Simulation summary

Compound & Symmetry & System & Theory & Remark & Result & experimental value \\
\hline
ordered PbSe1.5S0.5 & Pm & - & r2SCAN & - & volume 30 Å³/atom & - \\
SbSO & I4/mmm & - & AM05 & - & lowest optical phonon at the zone centre (negative if imaginary) 40.36 cm⁻¹ & - \\
Cu2CdCl4 & P-42m & - & LDA & - & hole mass (harmonic mean over directions) 1.252 m_e & - \\
NaFeO6Br & P312 & - & LDA+U & - & hole mass (harmonic mean over directions) 1.804 m_e; largest spin moment on one atom 1.945 μB & - \\
Mg3Nb2O8 & C2/m & - & HISS & - & elastic Debye temperature 550.9 K & - \\
RbK3Na2As2 & P3m1 & -2% uniaxial strain along [11-20] & HSE06 & - & lattice constant a 5.359 Å; lattice constant c 10.86 Å; density 2.482 g/cm³; mean distance to the nearest neighbour 3.279 Å; shortest distance from As to its first shell of neighbours 3.045 Å; longest distance from As to its first shell of neighbours 3.131 Å & - \\
Ag2CdI4 & P-42m & - & LDA & - & theoretical band gap 1.5 eV & - \\
CsYTeSe & R3m & - & r2SCAN & - & static dielectric constant 12 & - \\
Zr3TaC2N2 & R-3m & - & HSE06 & - & volume 12 Å³/atom & - \\
Sr2CdO3 & Imm2 & ε_biax = +0.8% in the (001) plane & SevenNet-l3i5 (machine-learned potential) & - & energy relative to the unstrained cell 1.085 meV/atom; mean in-plane stress, positive in tension 1.305 GPa & - \\
ScNbCr4 & F-43m & - & HSE06 & - & volume 14 Å³/atom & - \\
In2GaBP4 & Pmm2 & - & optB88-vdW & - & theoretical band gap 0.5 eV & - \\
SnSi6C & Cm & - & r2SCAN & - & theoretical band gap 0.0 eV & - \\
BaRuPb2O6 & R-3 & - & r2SCAN & - & formation energy -1.5 eV/atom & - \\
Fr2NaGaClF5 & I4mm & - & r2SCANh & doubtful: it includes the strain energy of another functional's geometry & energy of mixing from Fr2NaGaF6 and Fr2NaGaCl6 in the Fm-3m structure 51.80 meV/atom & - \\
Ga5AlN2Sb4 & P3m1 & - & PET-OMAD-S (machine-learned potential) & - & volume 22 Å³/atom & - \\
Y3Ru2Ga & P4/mmm & - & PBEsol & - & resistivity at 300 K 13 μΩ cm & - \\
ordered GaP0.6As0.4 & Imm2 & - & M06-HF & - & theoretical smallest direct gap 6.173 eV & GaP0.6As0.4 (alloy, F-43m): smallest direct gap 2.16 eV (polycrystal, 1e+17 carriers per cm³, 300 K, electroreflectance) \\
Al3P2As & P3m1 & +0.75% strain applied along the [1-100] axis & r2SCAN & without LO-TO splitting & highest zone-center phonon 443 cm-1 & - \\
Cs3RbAg2P2 & Pm & - & SevenNet-l3i5 (machine-learned potential) & without LO-TO splitting & highest zone-center phonon 283 cm-1 & - \\
CaGe2O5 & P-1 & -2% biaxial strain in the (100) plane & HSE06 & - & theoretical smallest direct gap 4.976 eV; mean in-plane stress, positive in tension -6.294 GPa & - \\
SrMgAu2Si2 & P-3m1 & - & r2SCAN+rVV10 & - & volume 20 Å³/atom & - \\
BaRhAsO6 & P312 & - & HSE06 & - & magnetic moment 0.2 μB/atom & - \\
MgCdZn2Te2S2 & Cm & - & r2SCAN & - & mean electronic relative permittivity 6.097; long-wavelength refractive index (mean over directions) 2.469 & - \\